Simulation summary

Within PBEsol ΔSCF on r2SCAN+rVV10 geometries, a surface Ti atom (bonded to 6 O; 1.5 Å below the adsorbate-free surface's top heavy atom; one of 2 alike) beside intact adsorbed HfBr4 on hydroxylated (001) surface of anatase TiO2 with 4.7 terminal OH groups per nm² (adsorbed at a surface density of 0.78 × 10¹⁴ per cm²) (remark: its lab check passed, but had no case like this; the real surface's full reconstruction is left out; its calibration, in a metal, may not carry over; less sure, as electrons probably drifted into a level that the hole pulls down; less sure for a transition metal in a compound) is found to have a Ti 2p3/2 BE (vs. E_vac of the adsorbate-free surface, one-point calibration to experiment) of 462.68 eV.